Simulation summary

| formula | system | method | remark | result |
|---|---|---|---|---|
| α-cristobalite SiO2(101) with 4.9 single silanols per nm² | band of the bend of OH bonded to Si (2 modes per cell) at the reacting site before the step O-HfI3* + NH3 → O-HfI2(NH2)* + HI (earlier: HfI4 binds at O-H and loses I as HI), 1.6 nm² cell | r2SCAN+rVV10 | not checked against measurements | surface-normal component of the infrared intensity per cell 120 km/mol |
| amorphous InGaZnO4 with 6.9 OH/nm² | band of the bend of OH bonded to Ga (mixed with the bend of OH bonded to two Zn; the lower in wavenumber of 2 such; one mode per cell) at the reacting site before the step O-H* + O-AlCl2* → (O)2AlCl* + HCl (earlier: AlCl3 monomer binds at O-H and loses Cl as HCl), 1.2 nm² per periodic cell | GGA-PBEsol | not checked against measurements; one small patch, and a learned potential made the glass; other bonds also changed, which the equation doesn't show; rough, from few k-points | absolute IR intensity A per cell (E ∥ surface, both directions summed) 14 km/mol |
| NH2/NH-terminated β-Si3N4(0001) (6.0 NH2 nm⁻², 6.0 NH nm⁻²) | band of the Si-N stretch of NH bonded to Hf and Si (one mode per cell) at the reacting site after the step N-H* + Hf(NMe2)4 → N-Hf(NMe2)3* + HNMe2, 1.5 nm² per periodic cell | r2SCAN+rVV10 | not checked against measurements; the product may have lower forms | surface-normal component of the infrared intensity per cell 100 km/mol |